Simulation summary

At the r2SCAN with HSE06 band edges level, a sulfur atom occupying a fluorine lattice site in NaY(PO4)F in C2/m, No. 12 (remark: further charges may be stable) shows a ZPL of the conduction-band-to-defect transition (initial charge state 0) of 4.20 eV, a Franck–Condon shift for electron capture at charge 0 of 1.41 eV, a mean phonon energy ħω for electron capture at q = 0 of 59 meV, a lower-bound Huang-Rhys factor for capture of an electron by the defect with charge 0 of 23.8, a classical CC-diagram barrier to nonradiative electron trapping by a defect of charge 0 of 1.38 eV and a PL peak position for radiative electron capture by the 0 charge state of 2.79 eV. At the r2SCAN with HSE06 band edges level, O on P's site in MgSiAsP in Cc shows a zero-phonon line (ZPL) for hole capture at q = 0 of 1.04 eV, a dFC (hole capture, initial charge state 0) of 0.43 eV, a ⟨ħω⟩ (h⁺ capture, initial q = 0) of 29 meV, a lower bound to the Huang-Rhys S factor for hole capture at a centre in charge state 0 of 15.0, a classical activation barrier to radiationless hole capture at a centre of charge 0 of 0.22 eV and a luminescence band maximum for radiative capture of a hole by the defect with charge 0 of 0.62 eV. According to r2SCAN with HSE06 band edges, S on O's site in corundum-type In2O3 in R-3c (remark: further charges may be stable) has a zero-phonon line (ZPL) for hole capture at q = +1 of 1.57 eV, a dFC (hole capture, initial charge state +1) of 1.47 eV, a ⟨ħω⟩ (h⁺ capture, initial q = +1) of 4 meV, a lower bound to the Huang-Rhys S factor for hole capture at a centre in charge state +1 of 412.7 and a classical activation barrier to radiationless hole capture at a centre of charge +1 of 0.00 eV. According to r2SCAN with HSE06 band edges, a tungsten atom occupying an antimony lattice site in Bi3SbO7 in P-1, No. 2 (site at 0 0 0, multiplicity 1, Wyckoff letter a) has a zero-phonon line (ZPL) for hole capture at q = 0 of 2.55 eV, a dFC (hole capture, initial charge state 0) of 0.77 eV, a ⟨ħω⟩ (h⁺ capture, initial q = 0) of 65 meV, a lower bound to the Huang-Rhys S factor for hole capture at a centre in charge state 0 of 11.8, a classical activation barrier to radiationless hole capture at a centre of charge 0 of 1.03 eV and a luminescence band maximum for radiative capture of a hole by the defect with charge 0 of 1.78 eV. According to r2SCAN+rVV10 with HSE06 band edges, Mn on La's site in SrLaSbTe in R3m (remark: further charges may be stable) has a ZPL of the conduction-band-to-defect transition (initial charge state 0) of 0.76 eV, a Franck–Condon shift for electron capture at charge 0 of 0.37 eV, a mean phonon energy ħω for electron capture at q = 0 of 11 meV, a lower-bound Huang-Rhys factor for capture of an electron by the defect with charge 0 of 32.2, a classical CC-diagram barrier to nonradiative electron trapping by a defect of charge 0 of 0.10 eV and a PL peak position for radiative electron capture by the 0 charge state of 0.39 eV. According to r2SCAN with HSE06 band edges, a nitrogen atom occupying an oxygen lattice site in samarium iodate in P21/c, No. 14 (4e Wyckoff site, (x, y, z) = (0.36, 0.66, 0.05)) has a zero-phonon line (ZPL) for hole capture at q = -1 of 2.76 eV, a dFC (hole capture, initial charge state -1) of 1.36 eV, a luminescence band maximum for radiative capture of a hole by the defect with charge -1 of 1.40 eV and a luminescence band width at room temperature for capture of a hole by the defect with charge -1 of 0.67 eV. According to r2SCAN+rVV10 with HSE06 band edges, a nitrogen atom occupying a selenium lattice site in SrCa2Se3 in P-3m1, No. 164 (2d position, fractional coordinates 1/3, 2/3, 0.82) has a ZPL of the conduction-band-to-defect transition (initial charge state 0) of 1.92 eV, a Franck–Condon shift for electron capture at charge 0 of 0.66 eV, a mean phonon energy ħω for electron capture at q = 0 of 22 meV, a lower-bound Huang-Rhys factor for capture of an electron by the defect with charge 0 of 30.6, a classical CC-diagram barrier to nonradiative electron trapping by a defect of charge 0 of 0.60 eV and a PL peak position for radiative electron capture by the 0 charge state of 1.26 eV. At the r2SCAN with HSE06 band edges level, a lanthanum atom occupying a barium lattice site in Ba3Bi2(PO4)4 in C2/c, No. 15 (4e Wyckoff site, (x, y, z) = (0, 0.05, 0.25)) shows a zero-phonon line (ZPL) for hole capture at q = 0 of 3.88 eV, a dFC (hole capture, initial charge state 0) of 1.64 eV, a ⟨ħω⟩ (h⁺ capture, initial q = 0) of 45 meV, a lower bound to the Huang-Rhys S factor for hole capture at a centre in charge state 0 of 36.6, a classical activation barrier to radiationless hole capture at a centre of charge 0 of 0.77 eV and a luminescence band maximum for radiative capture of a hole by the defect with charge 0 of 2.24 eV.